Computed values

Q: What does DFT (r2SCAN) give for monoclinic Ca₃TiO₅ (C2/m)?
A: The formation energy is -3.30 eV/atom.

Q: What does r²SCAN+rVV10 give for RhVS4 (Cm)?
A: The formation energy is -0.79 eV/atom.

Q: What does DFT (r2SCAN) give for cubic Ti₂MoMn (Fm3̄m) (no spin)?
A: The formation energy is 0.05 eV/atom.

Q: What does DFT (r2SCAN) give for trigonal YAl₃N₄ (P3m1)?
A: The formation energy is -1.50 eV/atom.